{"compound": "cubic LaMg2 (100)/B1 MgO (100) stack", "method": "r²SCAN+rVV10", "remark": "this method failed a lab check: work of separation", "ideal work of separation (W_sep) [J/m²]": 0.63}